First-principles data

MnFeF5 [C2/c]; r2SCAN+U; site-resolved magnetic moment (Mn) 4.14 Bohr magnetons; site-resolved magnetic moment (Fe) -4.04 Bohr magnetons
LaNi5Ge3 [Cmcm]; r²SCAN; mean Bader charge on lanthanum atoms 1.58 e; mean Bader charge on nickel atoms -0.20 e; mean Bader charge on germanium atoms -0.19 e